When an atom of arsenic inserted among 1 Ti, 4 Ge and 4 Si neighbours in a void of the amorphous Ti0.50(Si,Ge)0.50 contact film on Si0.5Ge0.5 (sample no. 3, site no. 1) is calculated with a tunnelling model on HSE06+SOC, the log10 of the contact resistivity in Ω cm² is -8.68.
When O2 on the oxygen-precovered (111) surface of rhodium (3/4 monolayer, -2% strain) is calculated with the mean of r2SCAN and BEEF-vdW, the O2 dissociation barrier is 1.08 eV, the O2 dissociative adsorption energy is -0.24 eV and the work function before O2 arrives is 6.75 eV.
When O2 on pristine Ni(111) is calculated with r2SCAN (our DFT code, free layers: 2, k points: 12, layers: 4), the O2 dissociation barrier is 0.00 eV, the O2 dissociative adsorption energy is -4.73 eV and the work function before O2 arrives is 4.92 eV.
When an elementary tellurium jump along O–Si⁴⁺–O in the amorphous SiO2 network (model A, around site 1, intertetrahedral Si–O–Si angles 119° and 138°) is calculated with HSE06, the formation energy relative to the atom in crystalline Si is 1.59 eV.
We ran r2SCAN (VASP, relaxed, k points: 4) on a-Ti0.50Si0.50/Si interface model 6 with B_Si in plane 4 (site 3, 4 Si in the first shell) and found that its segregation energy from the bulk is -0.32 eV, its shift of the electron barrier is 0.697 eV and its volume added by the dopant is -10.7 Å³.
We ran HSE06+SOC on the In-for-Si substitution in layer 4 of a-Ti0.62(Si,Ge)0.38/Si0.5Ge0.5 interface sample 1 (site 1, NN: 2 Ge + 2 Si) and found that its segregation energy from the bulk is -0.16 eV and its shift of the electron barrier is 0.518 eV.
We ran r²SCAN on the B-on-Ge substitutional defect in the amorphous Ti0.50(Si,Ge)0.50 overlayer on Si0.5Ge0.5 (contact sample 10, site 11, neighbouring atoms: 6 Ti and 2 Si) and found that its volume added by the dopant is -10.8 Å³, its energy left once the dopant is taken out is 0.25 eV and its volume change left once the dopant is taken out, in size is 2.4 Å³.
We ran r2SCAN (our DFT code, on VASP's structure) on Ga for Si in the film (site 1, with 2 Ge and 2 Si as neighbours) at a contact of amorphous Ti0.50(Si,Ge)0.50 on Si0.5Ge0.5, sample 11 and found that its segregation energy from the bulk is -0.58 eV and its shift of the electron barrier is 0.138 eV.
When F hopping along Si³⁺-O-Si³⁺ at a Si(110)/SiO2 interface, model D (across 13: Si-O-Si 137°) with charge +1 is calculated with r2SCAN (VASP, relaxed, force limit: 0.015, mesh: 3), the energy change in the hop is 0.210 eV.
When the Cu Σ9(221) grain boundary is calculated with r2SCAN (our DFT code, on a learned potential's structure, mesh ang: 45), the boundary energy is 0.87 J/m².
When phosphorus incorporated on the silicon site surrounded by 2 Ti, 1 Ge and 3 Si (plane 1, site 1) in sample 4 of Si0.5Ge0.5 contacted with amorphous Ti0.50(Si,Ge)0.50 is calculated with r2SCAN (our DFT code, unrelaxed, k points: 4), the segregation energy from the bulk is -0.67 eV and the shift of the electron barrier is -0.099 eV.
We ran r2SCAN (VASP, relaxed) on Sb_Si at the a-Co0.50Si0.50/Si contact (sample 2, plane 1, site 3, neighbours: 4 Co, 2 Si) and found that its segregation energy from the bulk is -0.94 eV, its shift of the electron barrier is -0.160 eV and its volume added by the dopant is 9.54 Å³.